ZrS (zirconium monosulfide) (P4/nmm, No. 129) | TM | calculated bandgap energy 0.00 eV [lab value: ZrS (NaCl type, Fm-3m): band gap 0 eV (a metal, no gap)]
Rb2NaP (P6_3/mmc, No. 194), -1.5% biaxial strain in the (0001) plane | DFT (PBEsol) (remark: without LO-TO splitting) | highest-frequency Γ mode without LO–TO splitting 185 cm^-1